a photodiode's simulation (drift-diffusion, with HSE06's gap and AMSET on r2SCAN+U's bands) gives Pb2TiO6 (space group P4_2/mnm, No. 136) (wavelength: 450, thickness: 1000, diameter: 30, bias: 2, gap: HSE06, bands: semilocal) a photodiode cut-off frequency of 3.12 GHz, a quantum efficiency η at λ = 450 nm of 3 %, a η × f_3dB of 0.10 GHz and a photocurrent density at saturation of 1880.8 A/cm².